Calculated properties

[ωB97X-D3(BJ)] the gas-phase ligand exchange RuH2(O)F2 + AlH3 → RuH3(O)F + AlH2F (remark: a species has a lower, rearranged form): Ru-H distance (new bond in the first product) = 1.57 Å, Ru-H Mayer bond order (new bond in the first product) = 0.89, Hirshfeld charge on the Ru in the first product = 0.62 e